Calculated properties

Within DFT (PBEsol), Cd2ZnSeSTe [Cm, no. 8] is found to have a density ρ of 5.432 g/cc, an average nearest-neighbor distance of 2.536 angstrom, a unit cell dimension a of 22.22 angstrom, a lattice parameter b of 4.218 angstrom, a c of 7.303 angstrom and an angle between the a and c axes of the conventional cell of 109.1 °.
The (10-10) facet of Fe3Al [P6_3/mmc, no. 194] (film 8.8 angstroms in thickness) was studied in r2SCAN meta-GGA, where its magnetic moment per atom equals 1.94 Bohr magnetons per atom.
The (11-20) facet of NiAs-type MgSe [P6_3/mmc, no. 194] (film 11.5 angstroms in thickness) was studied in DFT (PBEsol), where its IP equals 5.85 eV.
The (010) facet of BaV2O6 [C2/m, no. 12] (film 5.6 angstroms in thickness) was studied in DFT (PBEsol), where its surface energy equals 0.19 J m⁻².
Within r2SCAN meta-GGA, a neutral Co vacancy (next to 4 Co, 1 Ir and 7 Ni) in IrCo6Ni5 [Cmmm] (36-atom cell, from the pure elements) is found to have a formation enthalpy of 1.74 eV.
Within DFT-LDA, Sb replacing Si (Sb_Si) (site 4 of 4) in Co5Ni3Si4 [Pm, no. 6] (1 in every 8 substituted) is found to have a density of states within about 0.4 eV of the Fermi energy of 0.843 states/eV per atom.
Pt3Cu2 [P4/m] was studied in DFT (PBEsol), where its bulk modulus B0 equals 238 GPa.
Within HSEsol, the (010) facet of NbCoAl [Pnma, no. 62] (film 7.7 angstroms in thickness) is found to have a density of states within about 0.2 eV of the Fermi energy of 0.452 states/eV per atom.
Within TM, Ag2FeSnSe4 [Pmn2_1, no. 31] (remark: not the ground state) is found to have a highest spin moment of any atom of 3.186 Bohr magnetons.
A neutral Te vacancy (V_Te) (site 5 of 5) in Sn3Ge5Se3Te5 [Pm, no. 6] (32 atoms/cell) was studied in DFT (PBEsol), where its mean radial shift ⟨Δr⟩ of the defect's first neighbours (negative if inward) equals -0.462 angstrom and its maximum host-atom displacement equals 2.432 angstrom.
Within SOGGA11, Nb substituting for Mo in Ti4MoCu3 [P4/mmm] (1 in 4) (remark: doubtful: it includes the strain energy of another functional's geometry) is found to have an energy of substitution of 0.49 eV.
The (10-10) facet of Hf2Te3 [R-3, no. 148] (film 7.9 angstroms in thickness) was studied in DFT (PBEsol), where its WF equals 4.45 eV.
A neutral S vacancy in Tl6SBr4 [P4/mnc] (44-atom cell) was studied in HSE06 hybrid DFT, where its theoretical largest energy gap near the Fermi level equals 1.156 eV and its theoretical gap between the highest occupied and lowest unoccupied levels equals 1.136 eV.
Within HSE06 hybrid DFT, Y3PtZn2 [P-3m1] is found to have a density of states within about 0.2 eV of the Fermi energy of 0.497 states/eV per atom.
The (100) surface of Ba5O4 [I4/m] (8.7 Å film) was studied in r2SCAN meta-GGA, where its WF equals 2.12 eV.
Sr3MgC8 [Cm, no. 8] was studied in DFT (PBEsol), where its electron effective mass m* equals 0.59 mₑ.
Within N12, Ge replacing In (Ge_In) in Mg2AuIn [P4/mmm, no. 123] (1 in every 8 substituted) (remark: doubtful: it includes the strain energy of another functional's geometry) is found to have an energy of substitution of 0.25 eV.
The (001) facet of MgZr3 [Pmmn, no. 59] (film 11.0 angstroms in thickness) was studied in HSE06 hybrid DFT, where its theoretical bandgap energy equals 0.00 eV.
B replacing Ge (B_Ge) in In2Ge2O7 [Fd-3m, no. 227] (1 in every 8 substituted) was studied in r2SCAN+rVV10, where its theoretical largest energy gap near the Fermi level equals 1.292 eV and its theoretical gap between the highest occupied and lowest unoccupied levels equals 0.099 eV. Experiment gives undoped In2Ge2O7 (C2/m) a band gap of 4.43 eV.
Mg2B [P-3m1, no. 164] was studied in PET-OMat-S (machine-learned potential), where its bulk modulus B0 equals 61 GPa.
Pb replacing Al (Pb_Al) (site 3 of 7) in Al7P2AsSb4 [R3m, no. 160] (1 in every 28 substituted) was studied in LC-ωPBE, where its theoretical gap between the highest occupied and lowest unoccupied levels equals 0.000 eV.
MoCrAs4 [Cm] was studied in PBEsol+DMFT, where its largest lasting magnetic moment of any d shell in the paramagnetic regime equals 0.637 Bohr magnetons, its largest equal-time local magnetic moment of any d shell equals 2.079 Bohr magnetons and its ratio of the quasiparticle effective mass to the band mass equals 1.418.
W4SiSe7 [C2/m, no. 12] (dopant pair: middle) was studied in HSE06 hybrid DFT, where its theoretical largest energy gap near the Fermi level equals 0.746 eV and its theoretical gap between the highest occupied and lowest unoccupied levels equals 0.000 eV.
Within HISS, the (11-20) surface of AgCuF6 [R-3] (5.2 Å film) is found to have a theoretical minimum direct band gap of 2.892 eV and a highest spin moment of any atom of 0.087 Bohr magnetons.
PdZrMoSe6 [Cm, no. 8] was studied in rVV10, where its ΔHf equals -0.61 eV/atom.
Within r2SCAN+SOC, NbIrZn [P-62m, no. 189] is found to have a density of states within about 0.4 eV of the Fermi energy of 0.678 states/eV per atom.
P replacing S (P_S) (site 4 of 7) in Cd4Zn3S7 [Imm2, no. 44] (1 in every 14 substituted) was studied in DFT (PBEsol), where its theoretical largest energy gap near the Fermi level equals 0.935 eV and its theoretical gap between the highest occupied and lowest unoccupied levels equals 0.000 eV.
The (11-20) facet of Mg2CdZn2Se5 [R3m, no. 160] (film 8.2 angstroms in thickness) was studied in SevenNet-0 (machine-learned potential), where its surface energy equals 0.36 J m⁻².
Within BLYP, SrCaMgAsSb [Cmc2_1, no. 36] is found to have an electron effective mass m* of 0.31 mₑ.
Sc replacing Hf (Sc_Hf) (next to 2 Au, 6 Hf and 5 Zn) in Hf4AuZn3 [Pmm2, no. 25] (1 in every 16 substituted) was studied in MACE-MPA-0 (machine-learned potential), where its energy of substitution equals -0.27 eV.
CoAgCu2 [R3m] was studied in r2SCAN meta-GGA, where its density of states within about 0.2 eV of the Fermi energy equals 0.454 states/eV per atom, its Fermi-surface average of vF equals 5.922 10⁵ m/s, its spin polarization P close to the Fermi level equals -39.34 % and its highest spin moment of any atom equals 2.035 Bohr magnetons.
Rh replacing Cu (Rh_Cu) in T′-La2CuO4 [I4/mmm, no. 139] (1 in every 5 substituted) was studied in r2SCAN meta-GGA (remark: doubtful: the run may have ended in a false, metastable or unconverged electronic or spin state), where its density of states within about 0.4 eV of the Fermi energy equals 0.192 states/eV per atom, its spin polarization P close to the Fermi level equals -48.85 %, its total magnetization of the cell equals 2.604 Bohr magnetons and its highest spin moment of any atom equals 0.940 Bohr magnetons.